According to DFT (r2SCAN), B2 Co1 Lu1 Ni2 (space group Cmmm, no. 65) has a bulk elastic modulus of 220 GPa. At the DFT (r2SCAN) level, F6 K2 Na1 Y1 (space group P2_1/c, no. 14) shows a bulk elastic modulus of 41 GPa. At the DFT (r2SCAN) level, LaAuGe (space group P-6m2) (no spin) shows a bulk elastic modulus of 87 GPa. According to DFT (r2SCAN), In4 Lu1 (space group C2/m, no. 12) (spin-paired calculation) has a bulk elastic modulus of 58 GPa. According to DFT (PBE), Mn1 Mo3 Sn1 V5 (space group Cm, no. 8) has a bulk elastic modulus of 205 GPa. According to r²SCAN+rVV10, As6 Re3 Si1 (space group I4/mmm, no. 139) has a bulk elastic modulus of 186 GPa. According to DFT (PBE), Pd1 Zn1 (space group P2_13, no. 198) has a bulk elastic modulus of 130 GPa. At the DFT (PBE) level, B3 Re1 V1 (space group Cmcm, no. 63) shows a bulk elastic modulus of 311 GPa. At the DFT (r2SCAN) level, scheelite-type AgReO4 shows a bulk elastic modulus of 48 GPa. In experiments on AgReO4 (I41/a), the bulk modulus is 31 GPa. According to r²SCAN+rVV10, AgPbI3 (space group C2/m) has a bulk elastic modulus of 18 GPa. At the DFT (r2SCAN) level, As1 Ca1 Cu1 (space group P6_3/mmc, no. 194) shows a bulk elastic modulus of 71 GPa. According to DFT (r2SCAN), Co1 Ga1 Ir4 W2 (space group P4/mmm, no. 123) has a bulk elastic modulus of 291 GPa.